First-principles data

In<sub>0.25</sub>Al<sub>0.5625</sub>Ga<sub>0.1875</sub>N–GaN heterointerface grown on GaN(0001) by HSE06 + spin-orbit coupling (remark: this method failed a lab check: barrier for holes) → hole barrier from the first layer into the second -0.140 eV